Calculated properties

Compound & Space group & System & Theory & Remark & Principal ⁷³Ge hyperfine value (smallest in size) [MHz] & Principal ⁷³Ge hyperfine value (middle in size) [MHz] & Principal ⁷³Ge hyperfine value (largest in size) [MHz] \\
\hline
quartz-type GeO$_{2}$ & - & Ti-for-Ge substitution (TiGe), charge +1, spin 1/2, about C1 symmetry, nucleus: Ge with 4 O at 1.73 to 1.75 Å, 3.64 Å from the atom with the most spin & DFT-HSE06 & a lower, rearranged state exists; the isotropic part lacks core polarization & 0.95 & 1.10 & 1.13 \\
diamond-cubic Ge & Fd$\bar{3}$m & interstitial Mn atom (Mn$_\text{i}$), at the measured lattice, charge +1, spin 2, about C3v symmetry, nucleus: Ge with 4 Ge at 2.43 to 2.44 Å, 5.02 Å from the atom with the most spin, mean of 3 alike & DFT-HSE06 & the isotropic part lacks core polarization & -1.49 & -1.49 & -2.14 \\
wurtzite AlN & - & Ge-S pair (GeAl–SN), charge +1, spin 1/2, about Cs symmetry, nucleus: Ge with 3 N at 1.90 to 1.91 Å and 1 S at 2.34 Å, part of the defect and with the most spin & DFT-HSE06 & this charge is never the stable one; the isotropic part lacks core polarization & -293 & -293 & -345 \\
alpha-Al2O3 & R-3c & Ca on Al's site next to Ge on Al's site, charge -1, spin 1/2, about C3 symmetry, nucleus: Ge with 6 O at 2.02 to 2.05 Å, part of the defect and with the most spin & DFT-HSE06 & this charge is never the stable one; the isotropic part lacks core polarization & -1601 & -1601 & -1607 \\
zinc-blende SiGe & F-43m & Fe on Si's site, an ordered alloy, charge -1, spin 5/2, about Td symmetry, nucleus: Ge with 3 Si at 2.39 Å and 1 Fe at 2.43 Å, 2.43 Å from the atom with the most spin, mean of 4 alike & DFT-HSE06 & the ground state is unsure; the isotropic part lacks core polarization & -5.17 & -5.17 & -7.78 \\